Computed values

ωB97M-V with measured sublimation enthalpies predicts that Ru(CH<sub>2</sub>CHCHCH<sub>2</sub>)(CO)<sub>3</sub>(g) + 11 H<sub>2</sub>O(g) → Ru(s) + 7 CO<sub>2</sub>(g) + 14 H<sub>2</sub>(g) (remark: this method missed its lab check) has an enthalpy of reaction at 298 K of 2.90 eV.
ωB97M(2) with measured sublimation enthalpies gives the reaction Mo((CH3)3CN)2(N(CH3)2)2(g) + 9 CH3CH2OH(g) → Mo(s) + 9 CH3CHO(g) + 2 N2(g) + 12 CH4(g) (remark: the same calculation in ωB97M-V missed its lab check) an enthalpy of reaction at 298 K of -1.71 eV.